First-principles data

formula  space group  case  theory  remark  result
In2CaSb  #123  under 1.5 GPa pressure  DFT (PBEsol)  -  density of electronic states g(E) within roughly 0.2 eV on either side of the Fermi level 0.443 states/eV per atom; avg. Fermi velocity vF 7.559 10⁵ m/s
Nb2WS4Se2  #156  biaxial ε∥ = +4.5%, (0001) plane  r²SCAN+D3(BJ)  -  density of electronic states g(E) within roughly 0.2 eV on either side of the Fermi level 0.702 states/eV per atom; ΔE vs. the undeformed cell 55.77 meV atom⁻¹; average in-plane stress (tensile positive) 9.263 GPa
SnLi7  #2  -  HSE06 hybrid DFT  -  density of electronic states g(E) within roughly 0.2 eV on either side of the Fermi level 0.245 states/eV per atom
Ta6V2Pd  Immm  +1.5% uniaxial strain along [010], other dimensions held  r²SCAN+SOC  -  density of electronic states g(E) within roughly 0.2 eV on either side of the Fermi level 0.890 states/eV per atom
Ba2BiVN4  P4mm  at 8 GPa  DFT (PBEsol)  -  density of electronic states g(E) within roughly 0.2 eV on either side of the Fermi level 0.200 states/eV per atom
V4InAlC2  P-6m2  at 6 GPa  DFT (PBEsol)  -  density of electronic states g(E) within roughly 0.2 eV on either side of the Fermi level 0.578 states/eV per atom
PdPtGe2  #31  biaxial ε∥ = +0.75%, (001) plane  r2SCAN meta-GGA  -  density of electronic states g(E) within roughly 0.2 eV on either side of the Fermi level 0.244 states/eV per atom; ΔE vs. the undeformed cell 1.190 meV atom⁻¹; average in-plane stress (tensile positive) 1.577 GPa
Co4In3Sn2Sb  P3m1  -  DFT (PBEsol)  -  density of electronic states g(E) within roughly 0.2 eV on either side of the Fermi level 0.839 states/eV per atom
Cu5CoPt4  #12  -  r2SCAN meta-GGA  -  density of electronic states g(E) within roughly 0.2 eV on either side of the Fermi level 0.517 states/eV per atom; spin polarisation near the Fermi level -25.82 %; largest single-site spin moment (m_max) 2.184 μB
CoCeGeH  #129  -  DFT (PBEsol)  doubtful: the average over energy may be far from the value at the Fermi level itself, and can even change the other way  density of electronic states g(E) within roughly 0.2 eV on either side of the Fermi level 1.300 states/eV per atom
Co3Hf2Si4  #164  -  AM05  -  density of electronic states g(E) within roughly 0.2 eV on either side of the Fermi level 0.709 states/eV per atom
Al3Mo2  #139  biaxially strained by +2.4% in the (001) plane, cell otherwise fixed  DFT (PBEsol)  -  density of electronic states g(E) within roughly 0.2 eV on either side of the Fermi level 0.524 states/eV per atom; ΔE vs. the undeformed cell 16.86 meV atom⁻¹; average in-plane stress (tensile positive) 7.058 GPa
RuV5Si2  #115  -  HISS+SOC  -  density of electronic states g(E) within roughly 0.2 eV on either side of the Fermi level 0.336 states/eV per atom
Cu2Te  #63  biaxial ε∥ = -2%, (010) plane  rVV10  -  density of electronic states g(E) within roughly 0.2 eV on either side of the Fermi level 0.488 states/eV per atom; ΔE vs. the undeformed cell 1.169 meV atom⁻¹; average in-plane stress (tensile positive) -0.321 GPa
CuCoAs  #129  -  r2SCAN meta-GGA  -  density of electronic states g(E) within roughly 0.2 eV on either side of the Fermi level 0.571 states/eV per atom; spin polarisation near the Fermi level 39.79 %; largest single-site spin moment (m_max) 0.665 μB
FeSc2CaO6  #148  -  WC  -  density of electronic states g(E) within roughly 0.2 eV on either side of the Fermi level 0.563 states/eV per atom; spin polarisation near the Fermi level -100 %; largest single-site spin moment (m_max) 1.627 μB